Simulation summary

| Compound | Space group | System | Functional | Remark | Result |
|---|---|---|---|---|---|
| Ba2SrTi3O9 | Pmm2 | Ta substituting for Ti (site 1 of 2), 8.33% Ta | DFT-PBE | - | a 3.990 Å; unit-cell edge length b 11.96 Å; length of lattice vector c 4.083 Å; doped-site bond distance d_avg, averaged over the 5 nearest neighbours 1.980 Å; volumetric strain based on volume per atom -0.005 % |
| PdAu | R-3m | - | DFT-PBEsol | - | a 2.818 Å; length of lattice vector c 13.74 Å; crystallographic density Dx 15.99 g/cm³; average nearest-neighbor distance ⟨dNN⟩ 2.809 Å; smallest interatomic separation 2.809 Å |
| trigonal gallium monotelluride | P-3m1 | Cd(Ga), 1 in 18 | DFT-PBE | - | a 4.106 Å; length of lattice vector c 7.175 Å; doped-site bond distance d_avg, averaged over the 6 nearest neighbours 3.022 Å; volumetric strain based on volume per atom 0.239 % |
| Zn2SnGeO6 | R3 | - | DFT-PBE | - | a 5.215 Å; length of lattice vector c 13.76 Å |
| CsKH2F4 | I422 | Ca substituting for K, 1 in 4 | DFT-PBEsol | - | a 5.885 Å; length of lattice vector c 7.583 Å; doped-site bond distance d_avg, averaged over the 8 nearest neighbours 2.401 Å; volumetric strain based on volume per atom 1.938 % |
| tetragonal ordered Si0.5Ge0.25Sn0.25 | P-4m2 | Sb(Si), 1 in 16 | DFT-PBE | - | a 4.165 Å; length of lattice vector c 5.887 Å; doped-site bond distance d_avg, averaged over the 4 nearest neighbours 2.770 Å; volumetric strain based on volume per atom 2.562 % |
| Sn5Si3 | Cm | C substituting for Sn (site 5 of 5), 10% C | DFT (r2SCAN) | - | a 15.63 Å; unit-cell edge length b 4.212 Å; length of lattice vector c 7.272 Å; doped-site bond distance d_avg, averaged over the 4 nearest neighbours 2.307 Å; volumetric strain based on volume per atom -8.871 % |
| Ge3Si5C5Sn3 | Pm | B substituting for C (site 5 of 5), 20% B | DFT (r2SCAN) | - | a 6.310 Å; unit-cell edge length b 3.433 Å; length of lattice vector c 12.10 Å; average distance from the dopant site to its nearest neighbor 1.918 Å; volumetric strain based on volume per atom 1.319 % |
| Mn3IrN | Pm-3m | Pb substituting for Ir, 25% Pb | DFT-PBEsol | doubtful | a 3.752 Å; doped-site bond distance d_avg, averaged over the 12 nearest neighbours 2.792 Å; volumetric strain based on volume per atom 3.223 % |
| orthorhombic ordered NbW0.5Mo0.5S4 | Pmm2 | Fe(Mo), 1 in 4 | PBE+D3(BJ) | doubtful | a 3.223 Å; unit-cell edge length b 11.93 Å; length of lattice vector c 5.582 Å; doped-site bond distance d_avg, averaged over the 6 nearest neighbours 2.307 Å; volumetric strain based on volume per atom -0.857 % |
| SnGeO4 | Pmn21 | - | DFT-PBE | - | a 3.093 Å; unit-cell edge length b 9.343 Å; length of lattice vector c 4.633 Å; crystallographic density Dx 6.335 g/cm³; average nearest-neighbor distance ⟨dNN⟩ 1.963 Å; smallest interatomic separation 1.911 Å |
| 4H-ZnS | P63mc | Ga substituting for Zn (site 2 of 2), 6.25% Ga | DFT-PBE | - | a 3.865 Å; length of lattice vector c 12.64 Å; doped-site bond distance d_avg, averaged over the 4 nearest neighbours 2.457 Å; volumetric strain based on volume per atom 1.533 % |
| tetragonal ordered InSb0.5As0.5 | P-4m2 | Al(In), 1 in 16 | DFT-PBEsol | - | a 4.435 Å; length of lattice vector c 6.300 Å; doped-site bond distance d_avg, averaged over the 4 nearest neighbours 2.587 Å; volumetric strain based on volume per atom -1.215 % |
| rhombohedral ordered Hf0.5Zr0.5W0.5Mo1.5 | R3m | Fe(Mo), 1 in 12 | DFT-PBEsol | - | a 5.285 Å; length of lattice vector c 13.03 Å; doped-site bond distance d_avg, averaged over the 6 nearest neighbours 2.599 Å; volumetric strain based on volume per atom -1.355 % |
| hexagonal CSi5 | P-6m2 | - | DFT (r2SCAN) | - | a 3.575 Å; length of lattice vector c 18.08 Å |
| Cd2Sn2GeO8 | P-1 | Sb substituting for Sn, 1 in 4 | DFT (r2SCAN) | - | a 3.139 Å; unit-cell edge length b 7.368 Å; length of lattice vector c 8.229 Å; doped-site bond distance d_avg, averaged over the 6 nearest neighbours 2.024 Å; volumetric strain based on volume per atom 1.354 % |